## tetragonal Bi4Sr10O3 (No. 139)
r²SCAN results
bulk modulus B0: 37 GPa

## CuGeAsTe (Pmn21)
r²SCAN+rVV10 results
volumetric mass density: 5.85 g/cm^3
energy relative to competing phases: 15 meV atom⁻¹
crystal binding energy relative to isolated atoms: 3.50 eV/atom
DOS at the Fermi level: 0.15 per eV per atom

## triclinic AgSi23O48 (No. 1)
r²SCAN results
ΔHf: -2.84 eV/atom

## BaPd5Sn3 (Cmcm), (130) surface
r²SCAN results
work function: 3.86 eV